Simulation summary

polar orthorhombic (Pca21) ZrO2 with Sc on 6.25% of the cation sites and compensating vacancies on 1.56% of the O sites ((111) film at +1% biaxial strain, one quasi-random Zr30Sc2O63 cell, single domain, axis 1 the long one and 3 along the polarization as counted from fluorite) was studied in r2SCAN+rVV10 (remark: not checked against measurements), where its substrate-clamped piezoelectric constant d$_{33}$,f in the out-of-plane direction equals -0.56 pm/V. wurtzite-type GaN with lanthanum substituted on 8.33% of the cation sites ((0001)-oriented film at +2% biaxial strain, single Ga$_{44}$La$_{4}$N$_{48}$ special quasirandom structure, monodomain) was studied in r2SCAN+rVV10 (remark: this method missed its lab check), where its substrate-clamped piezoelectric constant d$_{33}$,f in the out-of-plane direction equals 3.75 pm/V. Within DFT-r2SCAN, polar orthorhombic (Pca21) ZrO2 with Ce on 6.25% of the cation sites ((111) film at +2% biaxial strain, one quasi-random Zr30Ce2O64 cell, single domain, axis 1 the long one and 3 along the polarization as counted from fluorite) (remark: not checked against measurements) is found to have a substrate-clamped piezoelectric constant d$_{33}$,f in the out-of-plane direction of -1.53 pm/V. Within DFT-PBEsol, strontium-doped HfO$_{2}$ in the polar Pca2_1 phase, Sr on 3.12% of cation sites with compensating V_O on 1.56% of O sites (ε$_{biax}$ = 0%, (001) film, one Hf$_{31}$SrO$_{63}$ SQS, monodomain, axes: 1 long, 3 along P (P = 0 in fluorite)) (remark: not checked against measurements) is found to have a substrate-clamped piezoelectric constant d$_{33}$,f in the out-of-plane direction of -3.55 pm/V.